First-principles data

Task: estimate the r2SCAN+rVV10 result for Ni10Ag2ZnSb3 in P4mm (dopant pair: middle).
Answer: density of states N(E) averaged over approximately EF ± 0.4 eV 0.621 states/eV per atom and E(pair) − E(isolated defects) -1.022 eV

Task: estimate the PBEsol result for a neutral interstitial hydrogen atom (H_i) in La10Ge3As3 in P31m (supercell size: 48 atoms).
Answer: density of states N(E) averaged over approximately EF ± 0.4 eV 0.959 states/eV per atom

Task: estimate the rev-vdW-DF2 result for substitutional indium on the germanium site (In_Ge) in Sr2Pt3Al4Ge in P-4m2 (sublattice concentration 1/4).
Answer: density of states N(E) averaged over approximately EF ± 0.4 eV 0.492 states/eV per atom

Task: estimate the HSE06 result for Ta5MoMn2Ga4C4 in Cm (dopants on nearby sites).
Answer: density of states N(E) averaged over approximately EF ± 0.4 eV 0.294 states/eV per atom, spin polarization near EF -17.94 %, M_tot per cell 11.48 Bohr magnetons and maximum local spin moment 2.973 Bohr magnetons

Task: estimate the r2SCAN+rVV10 result for substitutional iron on the nickel site (Fe_Ni) in Pd2Ni2GeSi in P4mm (sublattice concentration 1/8).
Answer: density of states N(E) averaged over approximately EF ± 0.4 eV 0.306 states/eV per atom

Task: estimate the r2SCAN+rVV10 result for La2PTe in R3m.
Answer: density of states N(E) averaged over approximately EF ± 0.4 eV 0.495 states/eV per atom

Q: What does r2SCAN give for substitutional silicon on the carbon site (Si_C) (site 2 of 3) in Ti4VAl2C3 in R3m (sublattice concentration 1/12)?
A: The density of states N(E) averaged over approximately EF ± 0.4 eV is 0.415 states/eV per atom.

Task: estimate the r2SCAN result for Zr2TiCo3Cu6 in Fmmm.
Answer: density of states N(E) averaged over approximately EF ± 0.4 eV 0.380 states/eV per atom, GH 53.26 GPa, VRH Young's modulus 144.6 GPa, alloy formation enthalpy from the I4/mmm parent compounds ZrCoCu2 and TiCoCu2 9.241 meV/atom, Hill-averaged Poisson ratio 0.358 and longitudinal acoustic velocity (polycrystalline average) 5.340 km s⁻¹

Q: What does LDA give for Ti6NbMoCo4 in I4/mmm?
A: The density of states N(E) averaged over approximately EF ± 0.4 eV is 1.067 states/eV per atom.

Q: What does r2SCAN give for substitutional nickel on the cobalt site (Ni_Co) (site 4 of 4) in IrCo2 in P-3m1 (4.17% Ni doping) (remark: not the ground state)?
A: The density of states N(E) averaged over approximately EF ± 0.4 eV is 0.893 states/eV per atom, the spin polarization near EF is -34.66 %, the M_tot per cell is 48.22 Bohr magnetons and the maximum local spin moment is 2.054 Bohr magnetons.

Q: What does PBEsol give for YMn2Al2C in P4/mmm?
A: The density of states N(E) averaged over approximately EF ± 0.4 eV is 0.543 states/eV per atom, the spin polarization near EF is -13.96 % and the maximum local spin moment is 0.933 Bohr magnetons.

Task: estimate the BEEF-vdW result for Nb6PtAg in Pm-3.
Answer: density of states N(E) averaged over approximately EF ± 0.4 eV 1.099 states/eV per atom

Task: estimate the r2SCAN+SOC result for Pt substituting for Si in A15 Nb3Si in Pm-3n (1 in 8).
Answer: density of states N(E) averaged over approximately EF ± 0.4 eV 0.924 states/eV per atom

Task: estimate the HISS result for Sc3O in P63/mcm.
Answer: density of states N(E) averaged over approximately EF ± 0.4 eV 0.672 states/eV per atom

Task: estimate the HSE06 result for a neutral barium monovacancy (V_Ba) in BaCu2Sb2 in P4/nmm (supercell size: 30 atoms).
Answer: density of states N(E) averaged over approximately EF ± 0.4 eV 0.326 states/eV per atom

Task: estimate the HSE06 result for a neutral yttrium self-interstitial (Y_i) in LaYPS in R3m (supercell size: 52 atoms).
Answer: density of states N(E) averaged over approximately EF ± 0.4 eV 0.321 states/eV per atom

Q: What does PBEsol give for Pt3Ni7 in Pmm2?
A: The density of states N(E) averaged over approximately EF ± 0.4 eV is 1.503 states/eV per atom, the spin polarization near EF is -48.05 % and the maximum local spin moment is 0.704 Bohr magnetons.

Task: estimate the HSE06 result for MnGa in R-3m.
Answer: density of states N(E) averaged over approximately EF ± 0.4 eV 0.413 states/eV per atom, spin polarization near EF -54.94 % and maximum local spin moment 3.540 Bohr magnetons

Task: estimate the HSE06 result for substitutional nickel on the copper site (Ni_Cu) (8-fold site) in Ag5Cu4 in I4/mmm (25% Ni doping).
Answer: density of states N(E) averaged over approximately EF ± 0.4 eV 0.253 states/eV per atom

Q: What does GFN1-xTB (tight binding) give for a neutral tungsten monovacancy (V_W) in ZrW2MoS8 in Cm (supercell size: 24 atoms) (remark: doubtful: it relaxed to a cell whose proportions differ from the given one's by over 8%)?
A: The density of states N(E) averaged over approximately EF ± 0.4 eV is 0.452 states/eV per atom.

Q: What does r2SCAN give for Ta2Sn3S2Se8 in P3m1?
A: The density of states N(E) averaged over approximately EF ± 0.4 eV is 0.300 states/eV per atom.

Q: What does HSE03 give for TaTiSi in P4/mbm?
A: The density of states N(E) averaged over approximately EF ± 0.4 eV is 0.497 states/eV per atom.

Task: estimate the r2SCAN+rVV10 result for W substituting for Ta in TiTa2Mo in Immm (1 in 18).
Answer: density of states N(E) averaged over approximately EF ± 0.4 eV 1.069 states/eV per atom

Task: estimate the LDA result for substitutional niobium on the zirconium site (Nb_Zr) in ZrTa2AlC2 in P63/mmc (sublattice concentration 1/8).
Answer: density of states N(E) averaged over approximately EF ± 0.4 eV 0.294 states/eV per atom